| Compound | Symmetry | System | Theory | Remark | Result | expt. |
|---|---|---|---|---|---|---|
| TaPbS$_{2}$ | P6$_{3}$/mmc | - | r²SCAN | - | DOS within ~0.2 eV of E$_{F}$ 0.308 states/eV per atom | - |
| ScGe2SbTe5 | P3m1 | -0.8% biaxial strain in the (0001) plane | B3LYP | doubtful: it includes the strain energy of another functional's geometry | E$_{strained}$ − E$_{unstrained}$ 3.278 meV/atom | - |
| KCuCl2 | P4/mmm | - | PBE | - | D$_{calc}$ 2.964 g/cm^3; average nearest-neighbor distance 2.878 Å; a 4.110 Å; lattice parameter c 5.755 Å; average distance from the K site to its 6 nearest neighbors 2.897 Å | - |
| Zr6Al2CO | C2/m | -1.2% biaxial strain in the (001) plane | PBEsol | - | mean atomic volume 17 Å3/atom | - |
| fcc lanthanum(III) hydride | - | +0.5% uniaxial strain parallel to [110] | PBE | doubtful | min. optical phonon freq. at Γ (imag. as negative) 252.7 cm^-1 | - |
| Al$_{2}$TaNbS$_{8}$ | C2 | (001) plane strained biaxially by -1.5% | MACE-MPA-0 (machine-learned potential) | - | mean atomic volume 27 Å3/atom | - |
| CdCo$_{2}$O$_{3}$ | I$\bar{4}$m2 | - | PET-OMat-S (machine-learned potential) | not the ground state | mean atomic volume 14 Å3/atom | - |
| TiVC$_{2}$ | R$\bar{3}$m | - | LAK | - | DOS within ~0.2 eV of E$_{F}$ 0.418 states/eV per atom; Fermi-surface average of v$_{F}$ 4.254 10⁵ m/s | - |
| α-quartz silicon(IV) oxide | - | - | PBEsol | - | energy difference ΔE with respect to the Cc phase 1.50 meV/atom | - |
| Ta$_{5}$NbC$_{2}$N$_{4}$ | Cm | - | PBEsol | doubtful: it includes the strain energy of another functional's geometry | ΔE$_{f}$ -1.0 eV atom⁻¹ | - |
| GaAlAsSb | R3m | +2% biaxial strain in the (0001) plane, other dimensions held | PBE | - | E$_{strained}$ − E$_{unstrained}$ 8.486 meV/atom; mean in-plane normal stress in the tension-positive convention 2.520 GPa | - |
| Fe2PtNi | R-3m | - | LDA | - | net spin moment 1.6 μ_B/atom | - |
| SrMgSe$_{2}$ | R$\bar{3}$m | - | PET-OMat-S+D3(BJ) (machine-learned potential) | without LO-TO splitting | highest Γ-point phonon frequency 259 cm^-1 | - |
| NaHg$_{2}$ | Fd$\bar{3}$m | - | PBE | - | DOS within ~0.2 eV of E$_{F}$ 0.357 states/eV per atom | - |
| CsO3Cl | Pnma | +3.6% biaxial strain in the (001) plane | PBEsol | - | hole effective mass m$_{h}$* harmonically averaged over directions 4.391 mₑ; E$_{strained}$ − E$_{unstrained}$ 1.184 meV/atom; mean in-plane normal stress in the tension-positive convention 0.344 GPa | - |
| GaAlN2 | P3m1 | -1.5% uniaxial strain along [1-100] | PBEsol | - | E$_{strained}$ − E$_{unstrained}$ 2.384 meV/atom; longitudinal stress in uniaxial tension (+) or compression (−) -4.539 GPa | - |
| Pb$_{6}$S$_{3}$Se$_{2}$Te | P4/mmm | at 2 GPa | TPSS | - | calculated energy gap 0.0 eV | - |
| disodium carbonate | P6$_{3}$/mmc | (0001) plane strained biaxially by +4.5% | PBE | - | a 5.510 Å; lattice parameter c 6.077 Å; D$_{calc}$ 2.203 g/cm^3; average nearest-neighbor distance 1.733 Å; minimum first-shell distance around C 1.303 Å; distance from C to its farthest first-shell neighbor 1.303 Å | unstrained Na2CO3 (C2/m): density 2.5 g/cm³ (298 K); unstrained Na2CO3 (α, Na2SO4(I) type, P63/mmc): a = 5.22, c = 6.75 Å (high-temperature hexagonal phase) |
| TiGeO$_{4}$ | Pmn2$_{1}$ | - | LDA+U | - | hole effective mass m$_{h}$* harmonically averaged over directions 1.572 mₑ | - |
| InGa4As5 | Imm2 | - | SevenNet-l3i5 (machine-learned potential) | - | min. optical phonon freq. at Γ (imag. as negative) 54.91 cm^-1 | - |
| tantalum monoarsenide | I4$_{1}$md | - | r²SCAN | - | min. optical phonon freq. at Γ (imag. as negative) 123.3 cm^-1 | - |
| ordered Sn$_{0.5}$Si$_{0.5}$O$_{2}$ | C2 | ε$_{biax}$ = -3% in the (001) plane, all other strains zero | PBE | - | E$_{strained}$ − E$_{unstrained}$ 6.456 meV/atom; mean in-plane normal stress in the tension-positive convention -1.577 GPa | - |
| B1 caesium fluoride | - | at 1 GPa | WC | - | hole effective mass m$_{h}$* harmonically averaged over directions 1.813 mₑ | - |
| PbCaSb4O12 | P-31m | - | HSE06@PBE | - | calculated energy gap 3.7 eV | - |
| Fe$_{2}$Co$_{6}$NiSi$_{3}$ | I4/mmm | -2% uniaxial strain parallel to [100] | PBEsol | - | mean atomic volume 10 Å3/atom | - |
| ScIn2AlN4 | P-42m | - | PBE | - | mean atomic volume 14 Å3/atom | - |
| S$_{3}$MoO$_{12}$ | R$\bar{3}$ | - | PET-OMAD-S (machine-learned potential) | - | mean atomic volume 10 Å3/atom | - |
| TaTi2SnSe8 | P2/m | +3.38% shear strain between [100] and [010] | PBE+D3(BJ) | - | DOS within ~0.4 eV of E$_{F}$ 0.368 states/eV per atom; E$_{strained}$ − E$_{unstrained}$ 3.103 meV/atom; stress in shear 1.321 GPa | - |
| ordered Cd$_{0.5}$Zn$_{0.5}$O | Pmc2$_{1}$ | - | PBE | - | a 3.440 Å; lattice parameter b 6.072 Å; lattice parameter c 5.580 Å; D$_{calc}$ 5.979 g/cm^3; average nearest-neighbor distance 2.057 Å; smallest separation between any cadmium atom and another atom 2.214 Å | - |
| SnBiSbSe$_{4}$ | - | two-dimensional crystal | HSE06@PBE | - | calculated energy gap 0.8 eV | - |
| Mg$_{3}$CdZn$_{2}$Te$_{6}$ | P3m1 | - | PET-OMat-S (machine-learned potential) | - | min. optical phonon freq. at Γ (imag. as negative) 20.74 cm^-1 | - |
| β-trisilicon tetranitride | - | - | vdW-DF-cx | - | electron band mass 0.49 mₑ | Si3N4 (amorphous): electron mass 0.5 m_e (film, approximate value) |